Simulation summary

Task: estimate the r2SCAN+rVV10 result for the ligand transfer Cl* + CF3COOH → CF3COO* + HCl, which hands CF3COO to a top Co atom (originally bonded to 5 Cl) on (101̄4)-oriented CoCl₂ surface (1.49 nm² surface cell).
Answer: O-Co distance at the transition state (a bond that the reaction forms) 2.03 Å, H-Cl distance at the transition state (a bond that the reaction forms) 1.36 Å, H-O distance at the transition state (a bond that the reaction breaks) 1.53 Å, Cl-Co distance at the transition state (a bond that the reaction breaks) 2.58 Å and lower bound on the transition state's imaginary frequency 75 cm-1